Calculated properties

Crystal; Space group; Functional; Remark; E − E(P3121) [meV per atom]
boron trioxide-II; -; SCAN; -; -1.41
germanium disulfide; P63/mmc, no. 194; HSE06+D3(BJ); doubtful: it includes the strain energy of another functional's geometry; 433.4